Calculated properties

With SG4, we obtain for Ge_{Sn}⁰ (next to 1 Ge and 3 Sn) in Sn₃GeSi₂ (space group #8) (36 atoms per supercell, pure elements as reference) (remark: doubtful: it includes the strain energy of another functional's geometry) a defect formation energy of 0.07 eV.